Simulation summary

| Formula | Symmetry | Functional | Remark | Result |
|---|---|---|---|---|
| zinc-blende tin carbide | - | DFT-LDA | - | computed minimum vertical band gap 0.818 eV |
| W₃HfGe₂Si₆ | Cm | r²SCAN | doubtful: it includes the strain energy of another functional's geometry | enthalpy of formation -0.19 eV per atom |